monoclinic ZrO2 in P21/c, N on O's site next to Nb on Zr's site, charge -1, spin 1/2, on the O site with 4 Zr at a mean 2.21 Å, about C1 symmetry, nucleus: Zr with 7 O at 2.05 to 2.28 Å, 3.43 Å from the atom with the most spin by r2SCAN on HSE06 geometries (remark: not checked against measurements) → ⁹¹Zr quadrupole coupling constant CQ -21.0 MHz
ordered Hf0.5Zr0.5O2 in Pc, no. 7, Ga(Hf)–Ta(Hf), polar orthorhombic phase, Hf and Zr in alternate (001) planes, charge -1, spin 1/2, about C1 symmetry, nucleus: Zr with 7 O at 2.03 to 2.29 Å, 3.44 Å from the atom with the most spin by PBEsol on HSE06 geometries (remark: not checked against measurements) → ⁹¹Zr quadrupole coupling constant CQ -25.5 MHz